First-principles data

HISS gives W-on-In substitutional defect near the amorphous Al$_2$O$_3$/amorphous In$_3$GaZn$_2$O$_8$ heterointerface (at a depth of 6.5 Å in amorphous In$_3$GaZn$_2$O$_8$ from interface 1) (remark: one site in one model; the glass itself may hold the carrier; the same calculation in HSE06 missed its lab check) a transition level above valence band of amorphous In3GaZn2O8 (+3/+2) of 2.49 eV.
r2SCAN meta-GGA predicts that oxygen-vacancy–nitrogen complex near the interface of an amorphous HfO$_2$ film on amorphous In$_3$GaZn$_2$O$_8$ (at a depth of 2.9 Å in amorphous In$_3$GaZn$_2$O$_8$ from interface 1) (remark: one site in one model; the glass itself may hold the carrier; includes a wider rearrangement of the stack; its depth differs with its charge; the same calculation in HSE06 missed its lab check) has a transition level above valence band of amorphous In3GaZn2O8 (+4/+3) of 0.07 eV.